Relaxed structures from a DFT study of C on Si's site near the interface of SiO2 on the polar faces of 4H-SiC (model 3)

They can include metastable forms and reference structures, such as a clean host or a free molecule. Learned potentials proposed many of the starting structures, and made any amorphous part.

A periodic cell (C92H8O62Si118, charge -1, net moment 1 μB), relaxed in r2SCAN:
280
Lattice="11.0972 0 0 -0.4268 11.089 0 -0.2774 0.1456 26.3739" pbc="T T T"
C 4.125 4.498 0.59
C 3.276 7.487 0.577
C 0.038 0.056 0.731
C 8.032 0.791 0.657
C 5.03 1.528 0.681
C 1.959 2.187 0.733
C 10.129 3.014 0.711
C 7.135 3.766 0.663
C 1.154 5.224 0.725
C 6.314 6.712 0.742
C 5.511 9.648 0.661
C 9.298 5.968 0.777
C 0.333 8.176 0.774
C 8.511 8.988 0.806
C 2.416 10.413 0.822
Si 3.717 2.753 1.219
Si 9.772 1.266 1.263
Si 6.738 2.029 1.298
Si 0.725 3.5 1.319
Si 8.849 4.244 1.309
Si 5.851 4.984 1.29
Si 2.866 5.741 1.25
Si 8.03 7.207 1.328
Si 5.015 7.944 1.288
Si 4.19 10.887 1.268
Si -0.105 6.459 1.352
Si 2.029 8.662 1.359
Si 10.23 9.449 1.394
Si 7.175 10.188 1.359
Si 1.626 0.547 1.604
C 3.723 2.761 3.144
C 9.73 1.278 3.186
C 6.728 2.023 3.184
C 0.745 3.5 3.209
C 8.855 4.238 3.2
C 5.861 4.982 3.176
C 2.885 5.732 3.157
C -0.098 6.461 3.232
C 8.017 7.219 3.212
C 5.012 7.945 3.18
C 2.04 8.67 3.242
C 7.166 10.166 3.228
C 4.17 10.89 3.181
C 10.177 9.429 3.269
C 1.614 0.546 3.392
Si 6.301 0.3 3.84
Si 8.44 2.511 3.829
Si 5.437 3.258 3.807
Si 2.458 4 3.809
Si 10.566 4.738 3.849
Si 7.578 5.477 3.825
Si 4.586 6.218 3.813
Si 6.726 8.434 3.838
Si 3.744 9.171 3.849
Si 3.344 1.049 3.873
Si 0.312 1.794 3.896
Si 1.609 6.948 3.853
Si 9.726 7.698 3.868
Si 0.768 9.889 3.934
Si 8.88 10.655 3.866
C 6.301 0.296 5.731
C 8.437 2.514 5.725
C 5.442 3.258 5.703
C 2.462 3.998 5.704
C 10.573 4.74 5.74
C 7.581 5.477 5.718
C 4.591 6.22 5.7
C 1.61 6.955 5.736
C 6.726 8.43 5.728
C 3.742 9.176 5.741
C 3.33 1.045 5.756
C 0.321 1.788 5.773
C 9.721 7.697 5.755
C 0.761 9.904 5.803
C 8.87 10.65 5.757
Si 6.722 2.026 6.346
Si 5.867 4.988 6.336
Si 2.889 5.722 6.338
Si 1.613 0.554 6.404
Si 9.714 1.288 6.384
Si 3.739 2.775 6.357
Si 0.761 3.515 6.377
Si 8.865 4.245 6.355
Si -0.092 6.467 6.379
Si 8.011 7.201 6.365
Si 5.018 7.936 6.359
Si 2.041 8.67 6.398
Si 10.145 9.416 6.409
Si 7.156 10.15 6.369
Si 4.171 10.896 6.381
C 6.716 2.024 8.224
C 3.729 2.775 8.233
C 8.872 4.251 8.233
C 5.863 4.99 8.215
C 2.885 5.726 8.2
C 8.019 7.201 8.246
C 5.015 7.933 8.24
C 1.608 0.552 8.296
C 9.718 1.287 8.257
C 0.767 3.515 8.261
C -0.083 6.476 8.264
C 2.036 8.672 8.28
C 10.147 9.419 8.296
C 7.154 10.142 8.254
C 4.16 10.896 8.261
Si 7.149 3.761 8.836
Si 10.989 0.058 8.933
Si 8.004 0.788 8.861
Si 4.995 1.548 8.877
Si 2.041 2.284 8.925
Si 10.155 3.016 8.882
Si 4.14 4.502 8.857
Si 1.204 5.245 8.892
Si 9.312 5.979 8.885
Si 6.31 6.713 8.866
Si 3.307 7.423 8.889
Si 0.334 8.194 8.946
Si 8.443 8.916 8.921
Si 5.436 9.654 8.886
Si 2.459 10.391 8.923
C 7.991 0.781 10.726
C 7.123 3.778 10.697
C 6.328 6.717 10.741
C 10.979 0.065 10.836
C 4.964 1.578 10.76
C 2.041 2.276 10.832
C 10.176 3.033 10.759
C 3.996 4.635 10.758
C 1.391 5.302 10.804
C 9.366 5.98 10.767
C 3.26 7.235 10.8
C 8.45 8.906 10.828
C 5.406 9.629 10.769
C 2.456 10.356 10.816
C 0.336 8.21 10.863
C 2.893 5.72 11.039
Si 6.703 2.038 11.283
Si 8.874 4.262 11.322
Si 5.8 5.018 11.314
Si 1.607 0.538 11.449
Si 9.671 1.311 11.421
Si 0.808 3.562 11.447
Si 8.038 7.154 11.441
Si 4.985 7.859 11.404
Si 7.137 10.134 11.383
Si 4.151 10.9 11.402
Si 3.714 2.855 11.499
Si -0.002 6.473 11.482
Si 2.059 8.61 11.513
Si 10.146 9.435 11.517
C 6.703 2.005 13.088
C 8.895 4.267 13.144
C 5.811 4.987 13.121
C 7.127 10.12 13.249
C 1.596 0.579 13.327
C 9.604 1.309 13.331
C 0.724 3.532 13.332
C 5.006 7.867 13.274
C 4.173 10.888 13.286
C -0.06 6.489 13.388
C 8.008 7.112 13.361
C 3.766 2.797 13.483
C 2.076 8.69 13.451
C 10.141 9.459 13.473
Si 6.308 0.343 13.764
Si 0.231 1.799 13.842
Si 6.72 8.36 13.837
Si 3.342 1.035 13.936
Si 8.272 2.661 13.855
Si 5.623 3.304 13.889
Si 10.52 4.77 13.897
Si 7.499 5.266 13.878
C 2.857 5.677 13.972
Si 4.593 6.124 13.958
Si 9.705 7.675 14.009
Si 3.842 9.15 13.97
Si 8.769 10.673 13.984
Si 0.8 9.971 14.062
Si 2.388 3.954 14.187
Si 1.635 6.975 14.163
C 7.149 3.726 15.104
O 6.429 0.575 15.382
O 0.022 1.787 15.453
O 10.262 4.847 15.54
O 5.221 6.022 15.507
H 9.667 7.649 15.49
O 6.726 8.361 15.467
O 3.379 0.834 15.566
O 4.216 9.14 15.612
O 8.45 10.721 15.623
O 0.985 10.214 15.709
O 1.997 3.477 15.78
O 1.43 7.374 15.788
H 7.153 3.737 16.189
Si 7.103 11.142 16.441
Si 5.561 8.796 16.502
Si 2.361 0.119 16.6
Si 0.917 2.533 16.566
Si 4.798 6.126 17.047
Si 10.554 4.837 17.126
Si 1.822 6.761 17.224
O 3.224 5.994 17.252
O 6.292 10.012 17.297
O 1.588 1.321 17.391
O 7.899 1.245 17.457
O -0.125 3.322 17.53
O 0.72 5.681 17.613
O 5.268 7.603 17.556
O 2.719 10.486 17.81
O 5.478 4.929 17.882
O 9.365 5.517 18.009
O 1.837 7.772 18.498
Si 7.59 1.688 18.954
O 7.018 3.196 19.029
Si 5.704 4.116 19.244
Si 9.626 6.254 19.445
Si 2.577 10.507 19.419
O 10.496 7.639 19.456
O 4.452 3.167 19.645
O 6.528 0.689 19.687
O 8.983 1.627 19.786
Si 0.904 8.193 19.752
O 3.835 9.605 19.926
O 1.158 9.806 19.852
O 8.164 6.636 20.005
O 3.063 0.917 20.059
O 5.972 5.186 20.429
O 10.407 5.152 20.366
O 5.879 7.853 20.522
Si 3.838 2.159 20.763
Si 6.772 6.538 20.807
Si 4.776 8.919 21.041
O 1.323 7.618 21.222
Si 6.276 0.589 21.296
Si 9.041 1.692 21.391
O 5.018 1.523 21.68
O 2.913 3.025 21.765
Si 10.352 4.483 21.831
O 5.587 10.145 21.75
O 9.398 3.184 21.86
O 10.124 0.659 21.991
O 7.599 1.22 21.989
O 3.808 8.114 22.049
O 2.787 5.685 22.095
Si 2.462 7.263 22.312
O 7.131 6.418 22.387
O 0.69 4.121 22.452
Si 2.293 4.237 22.626
O 9.662 5.565 22.794
O 8.745 9.635 23.246
Si 8.273 6.007 23.441
Si 9.504 11.058 23.432
O 2.016 7.585 23.874
O -0.123 11.022 24.099
O 2.71 4.182 24.208
O 8.685 7.285 24.324
Si 8.065 8.745 24.416
O 9.034 0.833 24.454
O 7.776 4.915 24.494
O 6.458 8.618 24.511
O 5.285 4.132 24.594
O 7.149 2.432 24.651
O 4.088 6.405 24.747
O 3.967 9.109 24.675
O 5.965 11.105 24.652
Si 3.923 4.822 25.1
Si 3.177 7.73 25.05
Si 7.597 0.993 25.18
Si 6.763 3.878 25.187
Si 5.391 9.675 25.181
Si 0.823 0.394 25.55
O 1.362 1.969 25.685
O 8.539 9.454 25.781
O 1.749 10.552 25.77
H 4.762 1.655 25.956
H 9.882 3.182 25.986
H 0.823 5.364 26
H 6.055 6.856 26.021
H 0.054 8.334 26.05
H 9.056 6.126 26.063

A periodic cell (C92H8O62Si118, charge -1, net moment 1 μB), relaxed in r2SCAN:
280
Lattice="11.0972 0 0 -0.4268 11.089 0 -0.2774 0.1456 26.3739" pbc="T T T"
C 4.117 4.506 0.607
C 3.264 7.495 0.58
C 0.03 0.062 0.749
C 8.025 0.799 0.672
C 5.022 1.537 0.701
C 10.123 3.023 0.733
C 7.13 3.775 0.679
C 1.147 5.23 0.745
C 5.5 9.655 0.673
C 1.951 2.195 0.754
C 9.291 5.977 0.791
C 6.306 6.718 0.759
C 0.325 8.182 0.791
C 8.503 8.99 0.819
C 2.408 10.421 0.84
Si 3.709 2.763 1.242
Si 9.765 1.274 1.282
Si 6.731 2.038 1.316
Si 0.719 3.508 1.343
Si 8.844 4.254 1.33
Si 5.844 4.991 1.311
Si 2.858 5.75 1.268
Si 5.004 7.95 1.3
Si 4.181 10.896 1.286
Si -0.111 6.466 1.373
Si 8.023 7.212 1.35
Si 2.022 8.667 1.375
Si 10.222 9.454 1.411
Si 7.168 10.193 1.37
Si 1.618 0.555 1.624
C 9.725 1.286 3.203
C 6.721 2.032 3.202
C 3.716 2.772 3.168
C 0.742 3.51 3.233
C 8.849 4.247 3.222
C 5.853 4.989 3.197
C 2.88 5.74 3.178
C 8.013 7.223 3.233
C 5.005 7.95 3.195
C 7.161 10.173 3.238
C 4.163 10.899 3.198
C -0.102 6.467 3.253
C 2.034 8.675 3.259
C 10.17 9.433 3.284
C 1.609 0.555 3.411
Si 8.434 2.519 3.846
Si 5.43 3.266 3.832
Si 2.453 4.012 3.84
Si 4.578 6.225 3.839
Si 6.296 0.307 3.855
Si 3.339 1.06 3.896
Si 0.307 1.805 3.917
Si 10.561 4.746 3.874
Si 7.569 5.483 3.851
Si 1.606 6.953 3.879
Si 9.724 7.702 3.891
Si 6.721 8.441 3.853
Si 3.738 9.179 3.866
Si 0.762 9.897 3.948
Si 8.875 10.661 3.879
C 6.298 0.302 5.744
C 8.433 2.52 5.741
C 5.436 3.265 5.729
C 2.459 4.013 5.741
C 7.568 5.481 5.747
C 4.584 6.227 5.73
C 6.726 8.437 5.739
C 3.326 1.059 5.78
C 0.318 1.802 5.794
C 10.568 4.747 5.766
C 1.609 6.96 5.765
C 9.723 7.698 5.782
C 3.738 9.183 5.754
C 0.756 9.914 5.812
C 8.868 10.656 5.766
Si 1.606 0.562 6.417
Si 9.712 1.294 6.396
Si 6.718 2.03 6.363
Si 3.735 2.789 6.395
Si 0.758 3.529 6.412
Si 8.858 4.25 6.374
Si 5.85 4.992 6.375
Si 2.887 5.736 6.394
Si -0.087 6.467 6.416
Si 8.007 7.207 6.383
Si 5.018 7.947 6.378
Si 2.035 8.682 6.416
Si 10.144 9.423 6.423
Si 7.156 10.157 6.38
Si 4.168 10.902 6.396
C 6.715 2.026 8.24
C 5.025 7.946 8.245
C 1.6 0.562 8.301
C 9.717 1.29 8.267
C 3.725 2.794 8.279
C 0.766 3.533 8.302
C 8.863 4.252 8.252
C 5.839 4.991 8.266
C 2.889 5.758 8.27
C -0.072 6.468 8.311
C 8.019 7.204 8.262
C 2.025 8.691 8.28
C 10.145 9.424 8.308
C 7.161 10.151 8.262
C 4.16 10.901 8.27
Si 10.988 0.061 8.942
Si 8.008 0.791 8.875
Si 4.995 1.547 8.888
Si 2.032 2.284 8.941
Si 10.147 3.014 8.892
Si 7.138 3.762 8.852
Si 9.312 5.98 8.897
Si 6.303 6.722 8.881
Si 8.445 8.92 8.93
Si 5.446 9.664 8.898
Si 2.453 10.405 8.93
Si 4.103 4.528 8.953
Si 1.237 5.255 8.977
Si 3.316 7.485 8.958
Si 0.34 8.201 8.957
C 8.005 0.786 10.746
C 7.111 3.771 10.711
C 3.343 7.603 10.749
C 4.983 1.548 10.765
C 2.023 2.275 10.842
C 10.138 3.001 10.767
C 9.361 5.972 10.777
C 6.32 6.723 10.753
C 8.46 8.905 10.84
C 5.473 9.682 10.775
C 2.438 10.44 10.817
C 10.974 0.063 10.853
C 3.974 4.549 10.891
C 1.349 5.224 10.92
C 0.349 8.212 10.87
Si 6.706 2.027 11.296
Si 8.859 4.25 11.317
Si 5.796 5.016 11.32
Si 9.665 1.296 11.44
Si 0.745 3.507 11.439
Si 8.037 7.151 11.437
Si 4.99 7.938 11.361
Si 7.161 10.148 11.393
Si 4.166 10.893 11.388
Si 1.597 0.558 11.452
Si 3.726 2.78 11.494
Si -0.01 6.467 11.476
Si 2.092 8.69 11.455
Si 10.157 9.427 11.519
C 2.758 5.265 11.63
C 6.706 1.986 13.107
C 8.889 4.244 13.137
C 5.85 4.977 13.131
C 2.842 5.592 13.203
C 5.017 7.869 13.248
C 1.598 0.574 13.342
C 0.685 3.488 13.313
C 7.136 10.097 13.271
C 4.185 10.869 13.277
C 9.602 1.286 13.373
C -0.064 6.468 13.388
C 8.03 7.099 13.364
C 2.081 8.707 13.411
C 3.786 2.754 13.46
C 10.155 9.447 13.487
Si 6.315 0.317 13.777
Si 4.576 6.117 13.769
Si 6.725 8.329 13.83
Si 3.359 1.005 13.922
Si 0.227 1.773 13.867
Si 8.271 2.646 13.87
Si 5.632 3.291 13.896
Si 10.501 4.739 13.884
Si 7.524 5.261 13.882
Si 1.677 6.947 13.929
Si 3.845 9.139 13.946
Si 2.378 3.885 14.016
Si 9.719 7.669 14.017
Si 8.772 10.639 14.006
Si 0.815 9.966 14.066
C 7.15 3.725 15.117
O 6.439 0.526 15.4
O 4.662 5.894 15.41
O 3.429 0.835 15.549
O 0.082 1.852 15.485
O 10.171 4.785 15.516
H 9.706 7.632 15.502
O 6.687 8.205 15.46
O 1.891 7.061 15.581
O 4.21 9.128 15.589
O 8.452 10.636 15.647
O 2.057 3.621 15.674
O 1.03 10.212 15.725
H 7.155 3.717 16.201
Si 1.03 2.638 16.526
Si 5.525 8.698 16.473
Si 7.096 11.05 16.455
Si 2.408 0.151 16.593
Si 4.642 5.985 17.013
Si 10.504 4.87 17.088
Si 1.869 6.727 17.163
O 1.71 1.428 17.347
O 6.282 9.893 17.279
O 0.528 5.94 17.425
O 7.905 1.142 17.476
O 0.049 3.45 17.532
O 3.136 5.811 17.541
O 5.174 7.461 17.459
O 5.474 4.799 17.721
O 2.759 10.532 17.811
O 9.319 5.447 18.045
O 1.83 7.863 18.329
Si 7.595 1.645 18.953
O 7.026 3.156 18.974
Si 5.714 4.087 19.148
Si 9.651 6.25 19.44
O 10.538 7.626 19.41
Si 2.605 10.521 19.417
O 4.468 3.165 19.628
O 6.526 0.669 19.701
Si 0.948 8.198 19.66
O 8.988 1.607 19.785
O 1.18 9.81 19.811
O 3.851 9.603 19.924
O 8.212 6.675 20.023
O 3.079 0.922 20.073
O 5.988 5.231 20.258
O 10.452 5.165 20.362
O 5.918 7.879 20.5
Si 3.853 2.172 20.762
Si 6.787 6.541 20.759
Si 4.804 8.925 21.039
O 1.424 7.597 21.106
Si 6.282 0.597 21.313
Si 9.052 1.691 21.39
O 5.032 1.544 21.685
O 2.921 3.035 21.757
O 9.418 3.188 21.83
Si 10.367 4.49 21.825
O 5.59 10.155 21.767
O 10.126 0.661 22.008
O 7.606 1.236 21.992
O 3.856 8.099 22.045
O 2.811 5.679 22.094
O 7.093 6.333 22.343
Si 2.496 7.261 22.274
O 0.7 4.133 22.461
Si 2.304 4.24 22.633
O 9.646 5.562 22.774
O 8.731 9.647 23.258
Si 8.246 5.987 23.415
Si 9.496 11.065 23.451
O 2.024 7.601 23.828
O -0.132 11.029 24.12
O 2.714 4.18 24.214
O 8.643 7.281 24.276
Si 8.046 8.745 24.419
O 9.024 0.841 24.468
O 7.776 4.909 24.494
O 6.44 8.627 24.518
O 5.283 4.149 24.611
O 7.133 2.437 24.666
O 3.953 9.121 24.679
O 5.956 11.111 24.665
O 4.069 6.411 24.754
Si 3.16 7.74 25.041
Si 3.916 4.829 25.116
Si 7.587 1.001 25.197
Si 6.759 3.886 25.204
Si 5.376 9.684 25.195
Si 0.815 0.402 25.571
O 1.355 1.977 25.705
O 8.539 9.429 25.789
O 1.74 10.559 25.787
H 4.752 1.667 25.976
H 9.879 3.194 26.008
H 0.814 5.368 26.02
H 6.051 6.86 26.038
H 9.048 6.135 26.075
H 0.046 8.339 26.067

A periodic cell (C92H8O62Si118, charge -1, net moment 1 μB), relaxed in r2SCAN:
280
Lattice="11.0972 0 0 -0.4268 11.089 0 -0.2774 0.1456 26.3739" pbc="T T T"
C 4.12 4.493 0.606
C 3.272 7.481 0.588
C 0.035 0.047 0.746
C 8.031 0.784 0.672
C 5.028 1.52 0.698
C 10.129 3.007 0.727
C 7.133 3.76 0.675
C 1.153 5.216 0.745
C 5.508 9.641 0.675
C 1.957 2.179 0.752
C 9.297 5.964 0.787
C 6.312 6.705 0.758
C 0.332 8.168 0.793
C 8.51 8.977 0.819
C 2.412 10.405 0.839
Si 3.715 2.747 1.239
Si 9.772 1.259 1.28
Si 6.736 2.022 1.313
Si 0.725 3.492 1.34
Si 8.85 4.238 1.321
Si 5.849 4.978 1.308
Si 2.863 5.735 1.271
Si 8.03 7.2 1.347
Si 5.012 7.936 1.304
Si 4.187 10.879 1.285
Si -0.105 6.451 1.372
Si 2.028 8.653 1.379
Si 10.229 9.44 1.413
Si 7.174 10.178 1.372
Si 1.622 0.538 1.622
C 9.732 1.269 3.202
C 6.73 2.014 3.197
C 3.723 2.753 3.162
C 0.749 3.492 3.229
C 8.858 4.23 3.212
C 5.861 4.974 3.192
C 2.886 5.724 3.178
C 8.019 7.211 3.23
C 5.011 7.934 3.197
C 7.167 10.155 3.242
C 4.17 10.878 3.196
C -0.095 6.453 3.253
C 2.041 8.658 3.263
C 10.178 9.419 3.287
C 1.613 0.535 3.41
Si 8.442 2.503 3.842
Si 5.439 3.248 3.822
Si 2.461 3.994 3.834
Si 7.582 5.468 3.84
Si 4.585 6.207 3.837
Si 6.302 0.29 3.853
Si 3.345 1.037 3.888
Si 0.314 1.789 3.917
Si 10.569 4.73 3.869
Si 1.613 6.936 3.881
Si 9.729 7.688 3.89
Si 6.723 8.423 3.858
Si 3.744 9.159 3.87
Si 8.881 10.646 3.882
Si 0.77 9.877 3.956
C 6.304 0.285 5.742
C 8.442 2.505 5.736
C 5.448 3.246 5.714
C 2.469 3.99 5.731
C 7.589 5.468 5.727
C 4.593 6.205 5.728
C 3.333 1.03 5.764
C 0.327 1.785 5.797
C 10.581 4.733 5.76
C 1.619 6.94 5.77
C 9.727 7.686 5.779
C 6.721 8.417 5.753
C 3.742 9.16 5.762
C 0.767 9.89 5.827
C 8.872 10.641 5.771
Si 1.617 0.545 6.418
Si 9.718 1.281 6.397
Si 6.727 2.015 6.359
Si 3.747 2.758 6.371
Si 0.77 3.516 6.408
Si 8.872 4.237 6.366
Si 5.878 4.975 6.352
Si 2.897 5.707 6.39
Si -0.084 6.455 6.412
Si 8.013 7.19 6.38
Si 5.009 7.918 6.394
Si 2.048 8.654 6.434
Si 10.147 9.408 6.426
Si 7.156 10.139 6.384
Si 4.174 10.882 6.392
C 6.728 2.009 8.234
C 3.739 2.747 8.228
C 8.886 4.242 8.24
C 5.887 4.976 8.215
C 1.61 0.545 8.305
C 9.723 1.28 8.27
C 0.78 3.525 8.302
C 2.909 5.695 8.266
C -0.07 6.465 8.304
C 8.021 7.194 8.258
C 4.997 7.909 8.286
C 2.043 8.652 8.324
C 10.145 9.417 8.311
C 7.154 10.13 8.268
C 4.166 10.875 8.266
Si 7.166 3.746 8.847
Si 10.994 0.056 8.942
Si 8.011 0.776 8.875
Si 5.007 1.525 8.882
Si 2.059 2.28 8.928
Si 10.165 3.009 8.889
Si 4.191 4.45 8.915
Si 9.312 5.972 8.894
Si 6.31 6.69 8.879
Si 8.443 8.908 8.931
Si 5.435 9.633 8.897
Si 2.462 10.388 8.93
Si 1.239 5.256 8.973
Si 3.289 7.375 8.982
Si 0.328 8.194 8.966
C 8.01 0.758 10.747
C 7.213 3.737 10.704
C 4.277 4.369 10.696
C 6.319 6.69 10.749
C 5.01 1.485 10.759
C 2.067 2.291 10.827
C 10.2 3.021 10.763
C 9.328 5.984 10.773
C 8.446 8.901 10.841
C 5.41 9.592 10.777
C 2.449 10.397 10.818
C -0.113 0.073 10.851
C 1.308 5.354 10.917
C 3.184 7.292 10.937
C 0.312 8.23 10.88
Si 6.724 2.015 11.285
Si 8.902 4.245 11.314
Si 5.863 4.943 11.279
Si 1.613 0.571 11.443
Si 9.681 1.309 11.437
Si 3.799 2.806 11.426
Si 0.809 3.564 11.418
Si 8.016 7.149 11.436
Si 4.974 7.842 11.399
Si 7.134 10.118 11.393
Si 4.169 10.867 11.392
Si -0.081 6.503 11.491
Si 2.023 8.692 11.515
Si 10.135 9.45 11.525
C 2.54 6.015 11.634
C 6.711 2.001 13.102
C 8.898 4.264 13.137
C 5.848 4.994 13.109
C 2.797 5.761 13.215
C 1.601 0.614 13.329
C 0.702 3.541 13.285
C 5.008 7.885 13.267
C 7.125 10.111 13.27
C 4.181 10.889 13.275
C 9.612 1.315 13.374
C 3.794 2.804 13.427
C -0.09 6.512 13.41
C 8.016 7.118 13.362
C 2.055 8.761 13.442
C 10.142 9.479 13.493
Si 6.31 0.339 13.774
Si 0.243 1.825 13.848
Si 4.57 6.134 13.762
Si 6.72 8.346 13.836
Si 3.362 1.052 13.902
Si 8.273 2.669 13.868
Si 5.633 3.316 13.878
Si 2.393 3.968 13.95
Si 10.499 4.777 13.884
Si 7.518 5.276 13.872
Si 1.633 7.03 14.006
Si 9.692 7.702 14.029
Si 3.834 9.173 13.959
Si 8.764 10.671 14.003
Si 0.794 10.027 14.079
C 7.147 3.744 15.109
O 6.423 0.536 15.399
O 4.628 5.883 15.402
O 3.442 0.865 15.53
O 0.126 1.937 15.466
O 10.174 4.814 15.519
H 9.663 7.675 15.514
O 6.679 8.216 15.465
O 2.085 3.74 15.618
O 4.207 9.152 15.595
O 8.439 10.665 15.643
O 1.839 7.206 15.651
O 0.999 10.298 15.732
H 7.149 3.739 16.194
Si 1.081 2.741 16.489
Si 5.518 8.71 16.477
Si 7.082 11.069 16.454
Si 2.407 0.222 16.587
Si 4.608 5.992 17.005
Si 10.5 4.921 17.09
Si 1.843 6.792 17.21
O 1.771 1.541 17.319
O 6.277 9.906 17.282
O 0.482 6.03 17.439
O 5.154 7.466 17.448
O 7.884 1.162 17.476
O 0.107 3.527 17.521
O 3.099 5.841 17.536
O 5.435 4.807 17.72
O 2.708 10.57 17.817
O 9.301 5.46 18.052
O 1.833 7.883 18.414
Si 7.575 1.662 18.953
O 7.006 3.174 18.974
Si 5.691 4.101 19.147
Si 9.63 6.267 19.448
O 10.509 7.651 19.439
Si 2.573 10.544 19.425
O 4.448 3.177 19.629
O 6.505 0.686 19.7
Si 0.912 8.228 19.714
O 8.969 1.615 19.782
O 1.15 9.841 19.845
O 3.825 9.624 19.919
O 8.186 6.688 20.025
O 3.056 0.941 20.085
O 5.964 5.246 20.256
O 10.433 5.178 20.363
O 5.886 7.89 20.501
Si 3.837 2.189 20.768
Si 6.761 6.555 20.76
Si 4.773 8.941 21.037
O 1.367 7.631 21.166
Si 6.264 0.61 21.313
Si 9.041 1.689 21.388
O 5.019 1.562 21.688
O 2.909 3.054 21.763
O 9.413 3.184 21.827
Si 10.351 4.494 21.823
O 5.565 10.168 21.764
O 10.117 0.657 22.001
O 7.595 1.236 21.992
O 3.822 8.121 22.045
O 2.788 5.698 22.096
O 7.07 6.348 22.345
Si 2.47 7.278 22.297
O 0.683 4.146 22.463
Si 2.287 4.257 22.636
O 9.618 5.558 22.769
O 8.738 9.638 23.256
Si 8.224 5.989 23.413
Si 9.499 11.059 23.445
O 2.018 7.598 23.859
O -0.128 11.024 24.112
O 2.698 4.192 24.217
O 8.64 7.274 24.279
Si 8.051 8.741 24.419
O 9.027 0.83 24.466
O 7.746 4.913 24.49
O 6.445 8.624 24.515
O 5.268 4.117 24.611
O 7.146 2.429 24.663
O 3.958 9.111 24.686
O 5.956 11.106 24.668
O 4.077 6.402 24.756
Si 3.913 4.82 25.117
Si 3.168 7.729 25.055
Si 7.591 0.991 25.197
Si 6.75 3.872 25.201
Si 5.381 9.676 25.197
Si 0.82 0.387 25.567
O 1.363 1.961 25.703
O 8.545 9.422 25.789
O 1.743 10.541 25.786
H 4.757 1.648 25.973
H 9.888 3.173 26.002
H 0.821 5.355 26.02
H 6.056 6.85 26.037
H 9.055 6.126 26.072
H 0.054 8.326 26.069
